hybrid DFT (HSE06) run on copper tin chloride Cu2SnCl6, two-dimensional crystal finished: IP = 6.96 eV
hybrid DFT (HSE06) run on titanium tungsten molybdenum carbide Ti2WMoC4 in R3m, no. 160, (11-20) surface plane, 7.6 Å thin film (remark: doubtful: it includes the strain energy of another functional's geometry) finished: surface energy σ = 3.03 J m⁻²
hybrid DFT (HSE06) run on intermetallic Cu6Zn6In in C2/m, no. 12, neutral In_Cu defect (site 2 of 2), 26-atom simulation cell, with respect to the elemental phases (remark: doubtful: it includes the strain energy of another functional's geometry) finished: E_f = 1.52 eV
DFT (LDA) run on AgSbTe in C2/m finished: density of electronic states g(E) within roughly 0.4 eV on either side of the Fermi level = 0.324 states/eV per atom